Calculated properties

Task: estimate the r2SCAN on HSE06 geometries result for tellurium at a substitutional site complexed with gallium at a substitutional site (Te_Si–Ga_Si) in silicon (charge 0, spin 1/2, about C3v symmetry, nucleus: Si with 3 Si at 2.33 to 2.34 Å and 1 Te at 2.62 Å, with the most spin, mean of 3 alike) (remark: the cell is far too small for this state; sensitive to the k-mesh; the isotropic part lacks core polarization).
Answer: isotropic ²⁹Si hyperfine coupling a -15.1 MHz and axial ²⁹Si hyperfine coupling b (A∥ = a + 2b) -8.43 MHz